Simulation summary

Q: What does WC give for MgPd3 (Pmmn) (at 3 GPa)?
A: The density of states within about 0.2 eV of the Fermi level is 0.696 states/eV per atom.